First-principles data

r2SCAN meta-GGA gives monoclinic Ag2F8Mg3 in #12 a mean net atomic charge of Ag from Bader analysis of 0.80 e, a mean net atomic charge of Mg from Bader analysis of 1.79 e and a mean net atomic charge of F from Bader analysis of -0.87 e.